When the 10 O atoms (those within 4 Å of the defect) at an O vacancy holding one H (charge +1; as H on metal; the missing O was bonded to 1 In and 3 Ga; nearest metals Ga at 1.6 Å, Ga at 2.3 Å, In at 2.4 Å, Ga at 2.5 Å and Ga at 3.1 Å) in amorphous In-Ga-Zn oxide (In:Ga:Zn = 1:3:2) is calculated with DFT (r2SCAN) (remark: not checked against measurements; a learned potential made the glass; without the cell's charged background, about 0.2 eV higher per unit of positive charge), the average initial-state O 1s core-level binding energy shift relative to the same atoms in the defect-free structure is 0.13 eV. When the reaction O-AlMeCl* + H2O → O-AlCl(OH)* + CH4 (co-reactant's ligand exchange; following O-H* + AlMe2Cl → O-AlMeCl* + CH4; the grafted Al is bonded to one O and one OH of the surface) on OH-covered a-InGaZnO4 with 6.9 OH nm⁻² (surface supercell of 1.16 nm²) is calculated with RPBE//r2SCAN+rVV10 (remark: r2SCAN+rVV10 missed its lab check on barriers; a higher saddle may lie on the way; one patch of a glass that a learned potential made; other bonds change too; the barrier may be largely the molecule's release from another site), the activation barrier relative to the adsorbed state is 1.09 eV, the apparent barrier referenced to separated reactants is 0.82 eV, the activation energy of the reverse reaction starting from the adsorbed products is 1.95 eV and the maximum uphill energy along the full pathway through desorption, from any state to any later one is 1.20 eV. We ran optB88-vdW//r2SCAN+rVV10 on an inhibitor layer of pentanenitrile (bound by BuCN + H* → C5H10N*) on amorphous HfO2 film surface with an areal OH density of 6.7/nm² (supercell area of 1.19 nm²) (remark: r2SCAN+rVV10 missed its lab check on layers' densities and losses; one patch of a glass that a learned potential made; this layer may not form) and found that its stepwise reaction energy per added molecule for a coverage increase from 0 to 0.8 molecules/nm² is -1.28 eV, its stepwise reaction energy per added molecule for a coverage increase from 0.8 to 1.7 molecules/nm² is -1.46 eV, its stepwise reaction energy per added molecule for a coverage increase from 1.7 to 2.5 molecules/nm² is -1.33 eV, its stepwise reaction energy per added molecule for a coverage increase from 2.5 to 3.3 molecules/nm² is -1.39 eV and its stepwise reaction energy per added molecule for a coverage increase from 3.3 to 4.2 molecules/nm² is -0.80 eV. When a substrate-free ultrathin film of anatase-type TiO2 (parent space group I41/amd, (001) orientation, 4 cation layers) (clean surface) is calculated with HSE06 on r2SCAN+rVV10 geometries (remark: not checked against measurements), the surface energy (mean of both faces) is 1.1 J m-2 and the absolute difference in E_vac between the top and bottom surfaces is 0.00 eV. We ran ωB97M-V//ωB97X-D3(BJ) on the gas-phase dissociative electron attachment e⁻ + Pt(CO)2(SMe2) → Pt(CO)2⁻ + Me2S (remark: not checked against measurements) and found that its thermochemical threshold E_th(0 K) is -0.10 eV. When an O atom (of a hydroxyl; neighbours Zn at 2.14 Å (which has 4 O), In at 2.20 Å (6 O), In at 2.40 Å (6 O); H at 1.002 Å; 1.0 Å from the defect) at interstitial H (charge -1; as a hydroxyl; nearest metals In at 2.2 Å, Zn at 2.4 Å, Zn at 2.5 Å, In at 2.5 Å and In at 2.9 Å) in amorphous phase of In-Ga-Zn-O with 5:1:6 cation stoichiometry is calculated with DFT (r2SCAN) (remark: such values missed their lab check; a learned potential made the glass; metals trap two of the electrons, and in HSE06 such forms are almost never as stable as charge +1; includes a lasting rearrangement of the glass), the C_Q(¹⁷O) is -4.11 MHz and the electric field gradient asymmetry parameter is 0.45. We ran B2GP-PLYP-D3(BJ)//ωB97X-D3(BJ) on the gas-phase dissociative electron attachment e⁻ + Hacac → CH3C(OH)CHCO⁻ (rearranged) + CH3 (parent molecule: acetylacetone (enol)) (remark: not checked against measurements) and found that its thermochemical threshold E_th(0 K) is 0.89 eV. We ran harmonic transition-state theory on rev-vdW-DF2 on the dissociation of Mo(HI)NI2* into MoNI2* and HI* on Mo/N-terminated β-Mo2N(001) (remark: this method missed its lab check on barriers; a lower path, on which other bonds change too, may exist; only an estimate, as no saddle converged) and found that its log10(k_f/s⁻¹) at 200 °C is 4.9, its log10(k_f/s⁻¹) at 300 °C is 6.3, its log10(k_f/s⁻¹) at 400 °C is 7.2 and its log10 of the reverse rate constant in s⁻¹ at 300 °C, per site at unit coverages is 3.3. When the reactant complex of the gas-phase abstraction Ru(CH2CHCHCH2)(PhEt) + H → Ru(cyclo[C(CH2CH2)CHCHCHCHCH])(CH2CHCHCH2) + H2 (doublet; PhEt: ethylbenzene) is calculated with ωB97X-D3(BJ), the C-H bond length (bond that breaks during the reaction) is 1.10 Å, the MBO(C–H) for the bond broken during the reaction is 0.97, the interatomic distance for the H-H bond made in the reaction is 2.72 Å and the bond order (Mayer) of the H-H bond created by the reaction is 0.00. We ran r2SCAN ΔSCF on r2SCAN+rVV10 geometries on a C atom (in C6H20N3Sn, which has no bond to the surface; bonded to 3 H and N; one of 6 alike) of reacted Sn(NMe2)4 (split into C6H20N3Sn (with H2 from the slab, with no bond to the surface) and C2H7N (with H from the slab, with no bond to the surface)) on TiN(111), with a full layer of O in the places of the next N, and H on one O in three (coverage 1.08 per nm²) (remark: its lab check passed, but had no case like this; an idealized termination; other products may be lower; the hole is probably overscreened in this small cell) and found that its binding energy of the C 1s photoemission line (zero at the Fermi level, calibrated using one measured line) is 286.56 eV. We ran ωB97M-V//r2SCAN+rVV10 on the reaction O-H* + Hf(NMe2)4 → O-Hf(NMe2)3* + HNMe2 (Hf(NMe2)4 = tetrakis(dimethylamido)hafnium) at a full inhibitor layer of acetic acid (bound by AcOH + OH* → C2H3O2* + H2O; 3.4 per nm²) on amorphous SiO2 film surface with an areal OH density of 4.1/nm² (supercell area of 1.45 nm²) (remark: not checked against measurements; one patch of a glass that a learned potential made; the slab has a lower form) and found that its ΔE_rxn (separated reactants → adsorbed products) is -1.55 eV and its reaction energy between isolated reactants and isolated products is -1.23 eV. When a Mo atom (in ClMoO2; bonded to 2 O and Cl, and to Si of the surface) of the adsorbed product of the step Si-H* + MoO2Cl2 → Si-MoO2Cl* + HCl on Si0.5Ge0.5(100)-(2×1), with one H on each dimer atom (coverage 0.82 per nm²) is calculated with r2SCAN ΔSCF on r2SCAN+rVV10 geometries (remark: its lab check passed, but had no case like this; one random arrangement of the alloy; its calibration, in a metal, may not carry over; the product may have lower forms; less sure, as electrons probably drifted into a level that the hole pulls down; less sure for a transition metal in a compound), the Mo 3d5/2 core-level binding energy (CLBE, from the surface's pre-adsorption vacuum level, aligned to one measured peak) is 235.19 eV. When Al(CH3)2Br(ads) → Al(CH3)2(ads) + Br(ads) on Al-terminated Al3Ta(110) is calculated with rev-vdW-DF2 (remark: this method missed its lab check), the forward activation barrier from the adsorbed reactant is 0.36 eV and the apparent activation barrier, referenced to the gas-phase reactant is -1.19 eV. When the gas-phase dissociative ionization e⁻ + WO2Me → WO2 + CH3⁺ + 2 e⁻ is calculated with PBE0-D3(BJ)//ωB97X-D3(BJ) (remark: not checked against measurements), the thermochemical threshold E_th(0 K) is 13.43 eV. When S in place of one Si atom 3.0 Å below the Si-terminated NiSi2(111) surface is calculated with BEEF-vdW on rescaled rev-vdW-DF2 geometries (remark: the same calculation in rev-vdW-DF2 missed its lab check on pure metals), the energy to replace one silicon atom with sulfur, using gaseous H2S minus H2 as the source and solid silicon as the sink is 1.36 eV and the segregation energy E_seg with respect to the same type of site at a depth of 4.6 Å (negative if this site is favoured) is 0.05 eV. We ran scalar-relativistic r2SCAN on an isolated pair of neutral Na and Cs atoms (lowest electronic state found, classical scattering by the repulsive part of the potential, Cs striking Na at rest, by laboratory energy) (remark: not checked against measurements; the basis may hold a barely bound electron too tightly) and found that its nuclear stopping cross section per target atom at a projectile energy of 20343 eV is 2700 eV Å².